First-principles data

## MgPd3P2 [C2/m]
r2SCAN results
E_f: -0.55 eV atom⁻¹

## CsAgAcBr5 [C2/c]
r²SCAN+rVV10 results
E_f: -1.72 eV atom⁻¹

## La8Si3Sb3 [C2]
r²SCAN+rVV10 results
E_f: -1.05 eV atom⁻¹

## Hf3Ru4Sb [R-3m]
r2SCAN results
E_f: -0.69 eV atom⁻¹

## TiPd8Zn2 [C2/m]
r2SCAN results
E_f: -0.46 eV atom⁻¹

## Ba3RuO6 [P2_1/c]
r2SCAN results
E_f: -2.26 eV atom⁻¹

## SrYAuTe2S [Cmcm]
r²SCAN+rVV10 results
E_f: -1.50 eV atom⁻¹

## ScIr4Al3 [P4/mmm]
r2SCAN results
E_f: -1.07 eV atom⁻¹